| Compound | Symmetry | Case | Functional | Remark | Result |
|---|---|---|---|---|---|
| BiSb5Te9 | P3m1 | neutral point defect V_Te (site 1 of 9), cell size N_atoms = 45 | r2SCAN+D3(BJ) | - | average outward displacement of the defect's nearest neighbors -0.143 Å; largest displacement of a host atom 0.188 Å |
| Mg6TeSe5 | C2/m | - | LAK | doubtful | harmonic mean of the directional hole effective masses 0.672 m_e |
| Co2PdNiTe6 | R3 | - | SG4 | - | near-Fermi-level density of states (DOS, window half-width ≈ 0.4 eV) 0.686 states/eV per atom |
| FeSi2 | P4/mmm | - | optB86b-vdW | - | near-Fermi-level density of states (DOS, window half-width ≈ 0.4 eV) 0.423 states/eV per atom |